First-principles data

PET-OMat-S (machine-learned potential) predicts that Pd3Ag3Sn2 (R-3m) has an elastic constant C11 of 160.2 GPa, an elastic constant C12 of 98.74 GPa, an elastic constant C13 of 58.70 GPa, an elastic constant C33 of 117.1 GPa and an elastic constant C44 of 15.07 GPa. PET-OMAD-S (machine-learned potential) predicts that ScAsGa4Al2N8 (I-4m2) has an elastic constant C11 of -54.64 GPa, an elastic constant C12 of 417.7 GPa, an elastic constant C13 of 134.4 GPa, an elastic constant C33 of 218.7 GPa and an elastic constant C44 of -25.10 GPa.